[transition-state theory on optB88-vdW//r2SCAN+rVV10 (no better than guessing on published processes)] H-Si(100) (2×1, singly terminated dimer atoms) relative to a-SiO₂ at a surface OH coverage of 4.1 nm⁻², initial uptake of HfCl4 after the inhibitor trimethoxy(propyl)silane (100 Pa; a layer with a one-molecule gap in each cell wherever it stays), p_precursor = 10 Pa (remark: r2SCAN+rVV10 missed its lab check on sticking probabilities; first steps on ideal surfaces, not a film's selectivity; one patch of a glass that a learned potential made; the limits are for a further step that takes 1 s or no time; the slab has a lower form; this approach missed its lab check on selectivity): lower limit of log10 of the uptake rate on H-terminated Si over that on SiO2 (150 °C) = -18.9, lower limit of log10 of the uptake rate on H-terminated Si over that on SiO2 (250 °C) = -16.1, lower limit of log10 of the uptake rate on H-terminated Si over that on SiO2 (350 °C) = -14.2, upper limit of log10 of the uptake rate on H-terminated Si over that on SiO2 (150 °C) = -12.3, upper limit of log10 of the uptake rate on H-terminated Si over that on SiO2 (250 °C) = -10.8, upper limit of log10 of the uptake rate on H-terminated Si over that on SiO2 (350 °C) = -9.7